DFT results

## Sc$_2$YF$_9$ (space group Cmmm, #65)
PET-MAD-S 1.6 (machine-learned potential) results
lowest zone-centre optic mode frequency (negative when imaginary): -26.43 1/cm

## Sn3SiO8 (space group Cmmm), +2% uniaxial strain along [001]
PBE results
lowest zone-centre optic mode frequency (negative when imaginary): 121.8 1/cm

## ordered Ta$_{0.5}$Nb$_{0.5}$N (space group P4/mmm, #123)
LDA results
lowest zone-centre optic mode frequency (negative when imaginary): -248.1 1/cm

## Si$_3$C (space group P-4m2, #115)
SevenNet-0 (machine-learned potential) results
remark: doubtful: it relaxed to a cell whose proportions differ from the given one's by over 8%
lowest zone-centre optic mode frequency (negative when imaginary): 222.4 1/cm

## ordered Sn$_{0.25}$Si$_{0.25}$Ge$_{0.5}$ (space group I-42d, #122), +2% strain along the [001] axis, no transverse cell relaxation
PBE results
lowest zone-centre optic mode frequency (negative when imaginary): 66.17 1/cm

## Tl$_3$Ru (space group P4$_2$/mnm, #136)
PBEsol results
lowest zone-centre optic mode frequency (negative when imaginary): 26.32 1/cm

## BiLi (space group P4/mmm, #123)
PBE+D3 results
lowest zone-centre optic mode frequency (negative when imaginary): 189.4 1/cm

## fluorite MgF2 (space group Fm-3m)
PBE+D3 results
lowest zone-centre optic mode frequency (negative when imaginary): 244.4 1/cm
one-third of the trace of the high-frequency dielectric tensor: 2.096
static refractive index n(0) averaged over directions: 1.448
optical birefringence (extraordinary minus ordinary): 0.000
measured: MgF2 (P42/mnm): refractive index = 1.38 (approximate), size of the birefringence = 0.012 (single crystal, green light, optically positive); MgF2 (rutile, P42/mnm): electronic permittivity = 1.9

## VHfO$_4$ (space group R-3m, #166)
SevenNet-0 (machine-learned potential) results
lowest zone-centre optic mode frequency (negative when imaginary): 115.7 1/cm

## wurtzite InAs
LDA results
lowest zone-centre optic mode frequency (negative when imaginary): 38.65 1/cm

## Hf3Zr2N5 (space group I4/mmm)
PBEsol results
lowest zone-centre optic mode frequency (negative when imaginary): 92.49 1/cm

## AlRh$_4$Zr$_2$Sb (space group R-3m, #166)
MACE-MPA-0 (machine-learned potential) results
lowest zone-centre optic mode frequency (negative when imaginary): 15.39 1/cm

## Si2HfCN2 (space group P3m1)
SevenNet-l3i5 (machine-learned potential) results
lowest zone-centre optic mode frequency (negative when imaginary): -191.9 1/cm

## TaHfC$_2$ (space group P4/mmm, #123), under 10 GPa pressure
PBE results
lowest zone-centre optic mode frequency (negative when imaginary): 165.6 1/cm

## ordered Sb$_{0.5}$As$_{1.5}$Ga (space group P3m1, #156)
PBEsol results
lowest zone-centre optic mode frequency (negative when imaginary): 12.58 1/cm

## Mg$_3$SeTe$_2$ (space group P-3m1, #164)
PET-OMat-S (machine-learned potential) results
lowest zone-centre optic mode frequency (negative when imaginary): 59.39 1/cm

## HgSb$_3$ (space group Pm-3m, #221)
PET-OMAD-S (machine-learned potential) results
lowest zone-centre optic mode frequency (negative when imaginary): -42.73 1/cm

## Pd$_3$Fe (space group Pmmm, #47)
EAM (force field) results
lowest zone-centre optic mode frequency (negative when imaginary): 90.69 1/cm

## InGaNSb (space group P3m1)
PBE results
lowest zone-centre optic mode frequency (negative when imaginary): 55.45 1/cm

## Ca$_3$P$_2$ (space group P-3m1, #164)
PBEsol results
lowest zone-centre optic mode frequency (negative when imaginary): 142.9 1/cm
one-third of the trace of the high-frequency dielectric tensor: 7.865
static refractive index n(0) averaged over directions: 2.804

## ordered Ba$_{0.5}$Ca$_{0.5}$NbO$_3$ (space group Amm2, #38)
SevenNet-0 (machine-learned potential) results
lowest zone-centre optic mode frequency (negative when imaginary): -76.32 1/cm

## ordered Na$_{0.25}$Li$_{0.75}$H$_2$N (space group C2, #5), under 3 GPa pressure
PET-MAD-S 1.6+D3(BJ) (machine-learned potential) results
remark: doubtful: it relaxed to a cell whose proportions differ from the given one's by over 8%
lowest zone-centre optic mode frequency (negative when imaginary): 123.3 1/cm

## low quartz (SiO$_2$), (0001) biaxial strain, ε$_∥$ = +2%, ε$_⊥$ = 0
PBEsol results
lowest zone-centre optic mode frequency (negative when imaginary): 107.3 1/cm
one-third of the trace of the high-frequency dielectric tensor: 2.427
measured: unstrained SiO2 (α-quartz, P3121): electronic permittivity = 2.4

## Ba2SbI (space group P4/mmm), +0.8% biaxial strain in the (001) plane
revPBE+D3(BJ) results
lowest zone-centre optic mode frequency (negative when imaginary): 33.38 1/cm